Simulation summary

formula & case & method & remark & binding energy (positive if bound) relative to 2 separate atoms of interstitial H 7.3 Å into the bixbyite In2O3 (Fermi level at the CBM of bixbyite In2O3) [eV] \\
\hline
near-interface O vacancy with 2 incorporated H atoms in an amorphous Al2O3/bixbyite In2O3(001) stack & 2.4 Å into the bixbyite In2O3 from interface 1 & DFT (r2SCAN) & one site in one model; not checked against measurements & 0.08 \\